Simulation summary

We ran r2SCAN meta-GGA on Si migration by the vacancy mechanism in monoclinic HfO2 (P21/c) (path: the lowest for long-range travel along one line, on Hf's site, paired with a vacancy of Hf, charge -4) (remark: a rival form or path lies close; not checked against measurements) and found that its lowest principal value of the saddle's elastic dipole less the ground state's orientation average (positive if it expands the crystal) is -31.9 eV, its middle principal value of the saddle's elastic dipole less the ground state's orientation average (positive if it expands the crystal) is -17.3 eV and its highest principal value of the saddle's elastic dipole less the ground state's orientation average (positive if it expands the crystal) is 0.9 eV.

When P migration by the vacancy mechanism in 4H-SiC (P63mc) (path: the lowest for long-range travel within one plane, on Si's site, paired with a vacancy of Si, charge +1) is calculated with DFT (PBEsol) (remark: a change of spin could lower the barrier; a rival form or path lies close; not checked against measurements), the lowest principal value of the saddle's elastic dipole less the ground state's orientation average (positive if it expands the crystal) is -2.8 eV, the middle principal value of the saddle's elastic dipole less the ground state's orientation average (positive if it expands the crystal) is 15.9 eV and the highest principal value of the saddle's elastic dipole less the ground state's orientation average (positive if it expands the crystal) is 28.7 eV.